Calculated properties

Electrons in CuAuTeSe3 (P21/m) was studied in HSE06+SOC, where its Seebeck coefficient S at T = 600 K and doping concentration 1e+18 cm⁻³ equals -238 μV/K, its Seebeck coefficient S at T = 600 K and doping concentration 1e+19 cm⁻³ equals -285 μV/K and its Seebeck coefficient S at T = 600 K and doping concentration 1e+20 cm⁻³ equals -121 μV/K.
Sr3Te2S (P-3m1) (at 300 K) was studied in r²SCAN+rVV10, where its lattice contribution to the thermal conductivity parallel to a equals 3.8 W m⁻¹ K⁻¹, its κ_L along b equals 3.8 W m⁻¹ K⁻¹ and its lattice thermal conductivity along [001] equals 4.5 W m⁻¹ K⁻¹.
Negative charge carriers (e⁻) in trigonal CaSnTeO6 (No. 149) was studied in r²SCAN+SOC, where its Seebeck coefficient S at T = 900 K and doping concentration 1e+18 cm⁻³ equals -532 μV/K, its Seebeck coefficient S at T = 900 K and doping concentration 1e+19 cm⁻³ equals -336 μV/K and its Seebeck coefficient S at T = 900 K and doping concentration 1e+20 cm⁻³ equals -155 μV/K.
Within r²SCAN+SOC, electrons in C4H6N11NaO2 (C2/c) is found to have a Seebeck coefficient S at T = 600 K and doping concentration 1e+18 cm⁻³ of -755 μV/K, a Seebeck coefficient S at T = 600 K and doping concentration 1e+19 cm⁻³ of -556 μV/K, a Seebeck coefficient S at T = 600 K and doping concentration 1e+20 cm⁻³ of -358 μV/K and a Seebeck coefficient S at T = 600 K and doping concentration 1e+21 cm⁻³ of -158 μV/K.